DFT-r2SCAN run on CaLaPd4 [No. 216] finished: states at the Fermi level per eV per atom of its element (Ca 3d) = 0.21, states at the Fermi level per eV per atom of its element (La 5d) = 0.85, states at the Fermi level per eV per atom of its element (La 4f) = 0.058, states at the Fermi level per eV per atom of its element (Pd 4d) = 0.33
r2SCAN+U run on Cs2NaTiF6 [No. 12] finished: electron density of states mass = 17 m_e, effective density of conduction states at 300 K = 1.7e+21 per cm³, distance to the next conduction band of its spin = 0.00 eV, distance to the conduction bottom of the other spin = 0.65 eV, hole density of states mass = 13 m_e, effective density of valence states at 300 K = 1.2e+21 per cm³